{"compound": "MnP-type nickel monosilicide", "space_group": "No. 62", "system": "-2% [001] uniaxial strain", "method": "PBE", "first-shell Ni bond distance (max.) [Å]": 2.677, "average lateral strain [%]": 0.610}
{"compound": "FeMg₂TaO₆", "space_group": "No. 225", "method": "PBE", "total magnetic moment per atom [μ_B/atom]": 0.1}
{"compound": "WNb2CN2", "space_group": "Immm", "method": "PBE", "mean atomic volume [Å^3/atom]": 11}
{"compound": "Ir2NiSi6", "space_group": "P-3m1", "method": "LDA", "near-Fermi-level density of states (DOS, window half-width ≈ 0.2 eV) [states/eV per atom]": 0.239}